Computed values

the reactant-side complex (gas-phase protolysis, RhF6 + HI → RhF5I + HF) (quartet) was studied in ωB97M-V//ωB97X-D3(BJ) (remark: not checked against measurements), where its relative enthalpy at 298 K (vs. separated reactants) equals -132.9 kJ mol⁻¹.